DFT results

[r2SCAN+rVV10] Tl2SiSeS2 (P-1, #2): shear modulus = 9.6 GPa, Young's modulus = 25.1 GPa, Poisson ratio = 0.31, density = 6.02 g/cm³, hydrostatic bulk modulus = 21.3 GPa, universal anisotropy index = 3.0